First-principles data

Within r2SCAN, YVSn [P4/nmm] is found to have an Y 4d contribution to N(EF) in states per eV per Y atom of 0.92, a V 3d contribution to N(EF) in states per eV per V atom of 1.53, a Sn 5s contribution to N(EF) in states per eV per Sn atom of 0.009 and a Sn 5p contribution to N(EF) in states per eV per Sn atom of 0.17.

Within r2SCAN+rVV10, monoclinic C14H20Br2O2 [P21/c] is found to have a number of 4p electrons per bromine atom in filled states of 5.0 and a band center ε_4p − E_VBM of occupied Br states of -2.89 eV.